Simulation summary

Within r2SCAN+rVV10//rev-vdW-DF2, SiH3SiHSiH3 at the Si-terminated (111) surface of CoSi2 precovered by 1.3 iPr-amd per nm² (1.49 nm² cell, iPr-amd: N,N'-diisopropylacetamidinate) (remark: the same calculation in rev-vdW-DF2 missed its lab check on clean surfaces; an adsorbed state may be short-lived) is found to have a formation energy (against SiH4(g) and H2(g)) of -0.92 eV.